[RPBE//r2SCAN+rVV10] Ru(0001) with 1.0 Cl per nm² on its terrace, etch step *RuOCl + *Cl → RuOCl2(g) (the Ru is an adatom, and takes Cl from the terrace), 1.01 nm² cell (remark: not checked against measurements; its electronic state is in doubt): reaction energy with the products still adsorbed = 0.69 eV
[RPBE//rev-vdW-DF2] elementary step MoO2I* + * → MoO2* + I* on Mo(321) (remark: this method puts whole depositions too far uphill): energy of reaction with all species adsorbed separately = -1.11 eV